B4LuTc (#191) | DFT (r2SCAN) | magnetization M: 0.20 μB per atom
HfGe2Te4Se (Cmcm) | r2SCAN+rVV10 | magnetization M: 0.00 μB per atom